Computed values

Compound, Space group, Case, Method, Result
monoclinic In2Sc5N7, C2/m, "ordering with C2/m symmetry, 48% of pairs unlike", DFT (PBEsol), average volume per atom 11.6 Å3/atom
Ta2VCo3, P63/mmc, -, MACE-MPA-0 (machine-learned potential), enthalpy of formation -0.29 eV per atom